Simulation summary

H-terminated Si(111) with one H per top-layer Si atom, etch step (*Si)SiH2Cl → *SiH + SiHCl(g) (SiHCl leaving), in-plane supercell area: 1.15 nm2
functional: ωB97M-V//r²SCAN+rVV10 with a CCSD(T) cluster correction
remark: r2SCAN+rVV10 missed its lab check on barriers; the products lie above the transition state; the saddle covers only part of the step
activation energy E$_{a}$: 1.96 eV
largest cumulative energy rise from any state to a later one on the reaction and desorption pathway: 2.37 eV

clean (0001) surface of ruthenium, reaction MoCp2H2 → MoH(C5H5)2* + H* (MoCp2H2 = bis(cyclopentadienyl)dihydridomolybdenum), 1.01 nm² periodic slab model
functional: rev-vdW-DF2//r²SCAN+rVV10
remark: r2SCAN+rVV10 missed its lab check on barriers; a higher saddle may lie on the way; a lower path may exist; a structure isn't fully relaxed; crowded by its periodic images; the adsorbed molecule has a nearly broken bond
reaction barrier from the adsorbed state: 1.70 eV

methylated amorphous SiO$_{2}$ as a model for SiOCH, with 2.8 Si–CH$_{3}$ nm⁻² and 1.4 OH nm⁻², reaction O-H* + WCl5 → O-WCl4* + HCl, 1.45 nm² periodic slab model
functional: HSE06-D3(BJ)//r²SCAN+rVV10
remark: r2SCAN+rVV10 missed its lab check on barriers; one patch of a glass that a learned potential made; the slab may have a lower form
reaction barrier from the adsorbed state: 0.65 eV
transition-state energy relative to the separated reactants: -0.38 eV

Si0.5Ge0.5(100)-(2×1), with one H on each dimer atom, reaction Ge-H* + SiH4 → Ge-SiH3* + H2, 1.22 nm² cell
functional: HSE06-D3(BJ)//r²SCAN+rVV10
remark: r2SCAN+rVV10 missed its lab check on barriers; one random arrangement of the alloy
reaction barrier from the adsorbed state: 2.01 eV
transition-state energy relative to the separated reactants: 1.70 eV

amorphous Al$_{2}$O$_{3}$ surface with an OH density of 7.2 nm⁻², reaction Mo(C6H6)2 → Mo(C6H6)* + C6H6 at a full inhibitor layer of acetic acid (bound by AcOH + OH* → C2H3O2* + H2O; 5.4 per nm²), less one molecule per cell,, 1.11 nm² periodic slab model
functional: rev-vdW-DF2//r²SCAN+rVV10
remark: not checked against measurements; a lower path may exist; an unconfirmed saddle; one patch of a glass that a learned potential made; the reference layer relaxed to a lower form; the slab has a lower form
reaction barrier from the adsorbed state: 1.76 eV

clean TiN(100) surface, reaction Hacac → acac* + H* (by O-H scission, with the H going to the surface's N; Hacac = acetylacetone (enol)), 1.16 nm² periodic slab model
functional: r²SCAN+rVV10
remark: this method missed its lab check on barriers; a structure isn't fully relaxed
reaction barrier from the adsorbed state: 0.93 eV
transition-state energy relative to the separated reactants: -1.26 eV

bare C54-TiSi2(001), reaction RuCp2 → C10H9Ru* + H* (by C-H scission, with further changes of bonds; RuCp2 = bis(cyclopentadienyl)ruthenium), 1.57 nm² cell
functional: rev-vdW-DF2//r²SCAN+rVV10
remark: r2SCAN+rVV10 missed its lab check on barriers; a higher saddle may lie on the way; includes a rearrangement of the surface; other bonds change too; the adsorbed molecule has a nearly broken bond; the slab has a lower form
reaction barrier from the adsorbed state: 0.29 eV

hydroxylated m-ZrO$_{2}$($\bar{1}$11) with 4.5 bridging OH/nm², reaction O-H* + Ru(EtCp)2 → O-Ru(EtCp)* + EtCpH (Ru(EtCp)2 = bis(ethylcyclopentadienyl)ruthenium), 1.33 nm² periodic slab model
functional: rev-vdW-DF2//r²SCAN+rVV10
remark: r2SCAN+rVV10 missed its lab check on barriers
reaction barrier from the adsorbed state: 1.76 eV
transition-state energy relative to the separated reactants: 0.89 eV

clean (110) surface of tungsten, reaction [C4H10O3P]H* + MoOCl4 → [C4H10O3P]MoOCl3* + HCl at a full inhibitor layer of butylphosphonic acid (bound by BuPO3H2 → PC4H10O3* + ½ H2; 5.4 per nm²), 1.48 nm² periodic slab model
functional: r²SCAN+rVV10
remark: not checked against measurements; from a constrained structure, not a true saddle; its electronic state is in doubt; the adsorbed precursor is ionized, so this holds only at about one per cell
reaction barrier from the adsorbed state: 3.30 eV

hydroxylated wurtzite ZnO(0001) surface with a bridging OH density of 5.6 nm⁻², reaction O-H* + O-ZnEt* → (O)2Zn* + C2H6 (later ligand exchange; following O-H* + ZnEt2 → O-ZnEt* + C2H6; the grafted Zn is bonded to one O and one OH of the surface), 1.08 nm² simulation cell
functional: ωB97M-V//r²SCAN+rVV10
remark: r2SCAN+rVV10 missed its lab check on barriers; may be largely strain; the polar slab has an unscreened field
reaction barrier: 1.68 eV
reverse barrier from the adsorbed products: 0.88 eV

amorphous Si$_{3}$N$_{4}$ with 4.3×10¹⁴ cm⁻² NH$_{2}$ and 4.3×10¹⁴ cm⁻² NH, reaction aniline → NHPh* + H* (by N-H scission, opening one of the surface's Si-N bonds), 1.16 nm² periodic slab model
functional: optB88-vdW//r²SCAN+rVV10
remark: r2SCAN+rVV10 missed its lab check on barriers; its edge-sharing tetrahedra may be unusually reactive; one patch of a glass that a learned potential made; the adsorbed and transition states count from slightly different forms of the surface; the slab has a lower form
reaction barrier from the adsorbed state: 1.59 eV

a-SiCN:H with 21 at.% H (modeled as Si$_{46}$N$_{32}$C$_{26}$H$_{28}$), reaction Si-N + NH3 → Si-NH2 + H-N of one molecule with one Si-N bond, average of 3 typical bonds
functional: r²SCAN on r²SCAN+rVV10 geometries
remark: barely checked against measurements; the glass is a bond-switching model; this glass's gap and easiest reactions may be those of defects; probably about 0.2 eV too low, to judge by coupled cluster on molecules; many such bonds gave no path; at some sites the attacked bond doesn't fully break; at some sites the search may have missed a lower form; at some sites a higher saddle may lie on the way; at some sites it includes the molecule's move from another atom, where it may react more easily
E$_{TS}$ − E(lowest state of the molecule beside the bond): 2.12 eV

Ge(100)-(2×1), with one H on each dimer atom, etch step (*Ge)2(*GeH)GeH + HCl(g) → (*Ge)2(*GeH)GeCl + H2(g) (HCl replacing H), 1.28 nm² cell
functional: HSE06-D3(BJ)//r²SCAN+rVV10 with a ωB97M-V cluster correction
remark: r2SCAN+rVV10 missed its lab check on barriers
activation energy E$_{a}$ with respect to the adsorbed reactant state: 1.30 eV
transition-state energy relative to the separated reactants: 1.10 eV
reverse barrier from the adsorbed products: 1.80 eV
max(E$_{later}$ − E$_{earlier}$) over all pairs of states on the reaction pathway, desorption included: 1.30 eV

a-WO$_{3}$ with 4.1 OH/nm² (W native oxide model), reaction MoOCl4 → MoOCl3* + Cl*, 1.46 nm² periodic slab model
functional: HSE06-D3(BJ)//r²SCAN+rVV10
remark: r2SCAN+rVV10 missed its lab check on barriers; one patch of a glass that a learned potential made
reaction barrier from the adsorbed state: 0.74 eV
transition-state energy relative to the separated reactants: -0.39 eV

H-terminated 4H-SiC(0001) (one H per surface Si atom), etch step (*C)3SiH + HF(g) + HF(g) → (*C)3SiF + HF(g) + H2(g) (HF replacing H, with a second HF as the proton's relay), lateral cell size: 0.98 nm²
functional: HSE06-D3(BJ)//r²SCAN+rVV10 with a CCSD(T) cluster correction
remark: r2SCAN+rVV10 missed its lab check on barriers; on the hexagonally stacked one of this polytype's two terraces
activation energy E$_{a}$ with respect to the adsorbed reactant state: 1.91 eV
transition-state energy relative to the separated reactants: 1.54 eV
reverse barrier from the adsorbed products: 3.08 eV

amorphous HfO$_{2}$ surface with an OH density of 6.7 nm⁻², reaction C5H13O3Si* + H2 → C5H14O3Si + H* at a full inhibitor layer of trimethoxy(propyl)silane (bound by Si(nPr)(OMe)3 + H* → SiC5H13O2* + CH4O; 2.5 per nm²), 1.19 nm² periodic slab model
functional: r²SCAN+rVV10
remark: this method missed its lab check on layers' densities and losses; a higher saddle may lie on the way; an approximate top, which may be no true saddle; an unconfirmed saddle; one patch of a glass that a learned potential made; the reference surface relaxed to a lower form; the saddle may be that of another motion
reaction barrier from the adsorbed state: 1.61 eV
transition-state energy relative to the separated reactants: 1.56 eV